Simulation summary

Compound & Symmetry & System & Method & Remark & Result \\
\hline
CH3C(C)CHC on the (0001) surface of ruthenium precovered with 11.8 oxygen atoms per nm² & - & lateral cell area: 1.02 nm² & rev-vdW-DF2 & this method missed its lab check on clean surfaces & ΔE_form (ref. CH4(g) and H2(g)) 5.70 eV; E_ads − E_ads(clean surface), positive if weaker 1.93 eV \\
cyclo-C(C)CHCHCHCH adsorbed on Rh(211) & - & - & r2SCAN+rVV10//rev-vdW-DF2 & the same calculation in rev-vdW-DF2 missed its lab check; the slab's lower magnetic state isn't used & ΔE_form (ref. CH4(g) and H2(g)) 5.77 eV \\
Ti(N(CH3)2)Cl2 adsorbed on Si/Ti-terminated C54-TiSi2(131) (axes a < b < c) & - & - & optB88-vdW//rev-vdW-DF2 & the same calculation in rev-vdW-DF2 missed its lab check & formation energy relative to Ti(s), CH4(g), NH3(g), HCl(g) and H2(g) -5.03 eV \\
F on O's site in amorphous InGaZnO4 & - & at an O site originally bonded to Ga at 1.86 Å, Ga at 1.90 Å, Zn at 2.06 Å, In at 2.29 Å, Fermi level at the conduction band minimum, against ½F2 and ½O2 & r2SCAN & a learned potential made the glass; not checked against measurements; one site in one model & charged-state formation energy (q = +1) -0.67 eV \\
H_i near the SiO2/Si(001) interface in model 2 & - & 0.1 Å into the Si from interface 2, bonded to 2 Si at charge +1, bonded to 1 Si at charge -1, Fermi level at the VBM of Si, against H2 molecules & HSE06 & one site in one model; not checked against measurements & ΔHf (q = 0) 0.93 eV; ΔHf (q = -1) 2.10 eV \\
F dopant at the O site of amorphous In-Zn-O with cation ratio In:Zn = 1:3 & - & mean over sites, Fermi level at the conduction band minimum, against ½F2 and ½O2 & HSE06 & a learned potential made the glass; not checked against measurements; the sites that gave a value needn't be typical; some sites trap no further electrons; some of its traps are shallow in r2SCAN, and may ionise in a larger cell & charged-state formation energy (q = -1) 1.39 eV \\
CH3C(C)(CH3)NH2 on Mo(110) & - & - & RPBE//rev-vdW-DF2 & the same calculation in rev-vdW-DF2 missed its lab check & formation energy referenced to gas-phase CH4, NH3 and H2 3.43 eV \\
Ta(NH3)Cl2 adsorbed on N-terminated ε-TaN(10-11) & - & - & RPBE//rev-vdW-DF2 & the same calculation in rev-vdW-DF2 missed its lab check & energy of formation from Ta(s), HCl(g), NH3(g) and H2(g) -3.61 eV \\
trigonal NTa2 & P-31m & V_Ta^{0} defect & optB86b-vdW on r2SCAN geometries & not checked against measurements & E_f (bulk Ta reference) 2.67 eV \\
CoSi2(110) slab, Co/Si-terminated, with adsorbed atomic P & - & - & RPBE//rev-vdW-DF2 & the same calculation in rev-vdW-DF2 missed its lab check & ΔE_form (ref. PH3(g) and H2(g)) -0.84 eV \\
CHCHC* on Si-terminated IrSi(011) (setting with b < a < c) & - & - & rev-vdW-DF2 & this method missed its lab check & ΔE_form (ref. CH4(g) and H2(g)) 3.84 eV \\
CH3C adsorbed on Al-terminated Al3Ti(110) & - & - & rev-vdW-DF2 & this method missed its lab check & ΔE_form (ref. CH4(g) and H2(g)) 1.90 eV \\
F at an interstitial site in amorphous Ga-Zn oxide (Ga:Zn = 5:1 at. ratio) & - & site of a twofold-coordinated fluoride anion at charge -1, F–Ga distances of 1.94 and 2.02 Å, Fermi energy at the conduction band edge, with respect to ½F2 & HISS & a learned potential made the glass; not checked against measurements; one site in one model & charged-state formation energy (q = -1) -4.19 eV \\
CH2C(CH2)O on Ir(111) & - & - & RPBE//rev-vdW-DF2 & the same calculation in rev-vdW-DF2 missed its lab check & formation energy referenced to gas-phase CH4, H2O and H2 3.70 eV \\
PF adsorbed on the Al/Ir termination of IrAl(110) & - & - & optB88-vdW//rev-vdW-DF2 & the same calculation in rev-vdW-DF2 missed its lab check; an adsorbate has partly split & formation energy referenced to gas-phase HF, PH3 and H2 -2.07 eV \\
N-vacancy defect near the interface of pseudomorphically strained Al0.5Ga0.5N on GaN(0001) & - & 6.2 Å into the GaN from interface 2, the N face, (000-1), of GaN against Al0.5Ga0.5N, at a site bonded to 4 Ga, Fermi level at the VBM of GaN, against N2 molecules & HISS & one site in one model; not checked against measurements & ΔHf (q = +3) -0.66 eV; ΔHf (q = +2) 0.25 eV; ΔHf (q = +1) 1.09 eV; ΔHf (q = 0) 4.72 eV; ΔHf (q = -1) 8.39 eV \\